r²SCAN, harmonic predicts that tetragonal GaInZnTe₄ in I-4, No. 82 has a single-axis r.m.s. atomic displacement √⟨u²⟩ of In at T = 298 K (r2SCAN meta-GGA) of 0.1207 Å.
r²SCAN, harmonic predicts that orthorhombic In₂PdCa in Cmcm, No. 63 (element: In) has a single-axis r.m.s. atomic displacement √⟨u²⟩ of In at T = 298 K (r2SCAN meta-GGA) of 0.098 Å.
r²SCAN, harmonic predicts that InZr₂N MAX phase (element: In) has a single-axis r.m.s. atomic displacement √⟨u²⟩ of In at T = 298 K (r2SCAN meta-GGA) of 0.085 Å.